Task: estimate the optPBE-vdW result for neutral V_Y in cubic YMnCo4 (F-43m) (24-atom simulation cell, with respect to the elemental phases) (remark: doubtful: it includes the strain energy of another functional's geometry).
Answer: ΔEf 3.47 eV

Task: estimate the HSE result for neutral V_Mg in monoclinic MgGa2SnN4 (Pm) (32-atom simulation cell, with respect to the elemental phases).
Answer: ΔEf 6.91 eV

Q: What does GGA-PBEsol give for neutral Hf_Zr in cubic HfZrTa4 (F-43m) (24-atom simulation cell, with respect to the elemental phases)?
A: The ΔEf is 0.03 eV.

Q: What does MACE-MPA-0 (machine-learned potential) give for neutral V_O (next to 3 Si) in orthorhombic ZrSi3O8 (Cmmm) (24-atom simulation cell, with respect to the elemental phases)?
A: The ΔEf is 5.72 eV.

Q: What does GGA-PBEsol give for neutral Pd_Pt in tetragonal Ca2PtPd3Al4 (P-4m2) (40-atom simulation cell, with respect to the elemental phases)?
A: The ΔEf is 0.46 eV.

Task: estimate the r²SCAN result for neutral V_P (next to 3 Al and 1 In) in rhombohedral InAlPSb (R3m) (32-atom simulation cell, with respect to the elemental phases) (remark: doubtful).
Answer: ΔEf 2.18 eV

Task: estimate the MACE-MPA-0 (machine-learned potential) result for neutral V_K in cubic K4Ta3NbO12 (Im-3m) (40-atom simulation cell, with respect to the elemental phases).
Answer: ΔEf 3.32 eV

Q: What does SOGGA11 give for neutral V_Au in tetragonal TiAu2Sn (P4/mmm) (32-atom simulation cell, with respect to the elemental phases) (remark: doubtful: it includes the strain energy of another functional's geometry)?
A: The ΔEf is 0.68 eV.